* tetragonal W2Ru [I4/mmm]: SCAN+rVV10 reflectance at 589 nm 57.87 %, refractive index at 589 nm 2.955, extinction coefficient at 589 nm 3.523, refractive index at 193 nm 1.820, extinction coefficient at 193 nm 3.317
* rhombohedral MgPbMn2Te4 [R3m]: LDA (remark: not the ground state) largest spin moment on one atom 4.714 μB
* rhombohedral LaRu2FeO6 [R3], +1.2% equibiaxial strain in (0001): r²SCAN net moment 0.70 μB per atom
* monoclinic In4CuO7 [C2/m]: MACE-MPA-0 (machine-learned potential) energy of formation -1.40 eV per atom
* Mn2Pt3Ni3 [Cm]: GGA-PBEsol (remark: not the ground state) energy of formation 0.00 eV per atom
* rhombohedral NiRhF6 [R-3]: r²SCAN largest spin moment on one atom 1.834 μB
* monoclinic Pd2F5 [C2/c]: r²SCAN density of states within about 0.4 eV of the Fermi level 0.452 states/eV per atom
* rhombohedral ZrTe2 [R-3m]: r2SCAN+D3(BJ) elastic constant C13 8.87 GPa, elastic constant C33 34.51 GPa, elastic constant C44 4.64 GPa, Poisson's ratio (Hill average) 0.280
* trigonal NaCaYF6 [P3]: r²SCAN theoretical smallest direct gap 8.611 eV
* tetragonal Fe7Ru3PdNi3 [P4mm]: GGA-PBEsol (remark: doubtful) net moment 1.01 μB per atom
* trigonal Li3AcAs2 [P-3m1]: GGA-PBEsol density 5.530 g/cm³, mean distance to the nearest neighbour 2.732 Å, lattice constant a 4.385 Å, lattice constant c 7.171 Å, mean distance from the As site to its 4 nearest neighbours 2.631 Å
* rhombohedral CsTmS2 [R-3m], -1% equibiaxial strain in (0001): r²SCAN (remark: doubtful: the gap is so narrow that the bands may be crossed or inverted) theoretical band gap 0.11 eV